Calculated properties

rev-vdW-DF2//r²SCAN+rVV10 gives a neutral Te atom on Ge's site in clean Ge(001)-2×1, strained by −3.0% in its plane (1.20 nm² cell) (remark: r2SCAN+rVV10 missed its lab check; its electronic state is in doubt; may include the trapping of the dopant's carrier) a third-layer segregation energy between the dimer rows, referenced to the ninth layer, negative if favourable of -0.77 eV.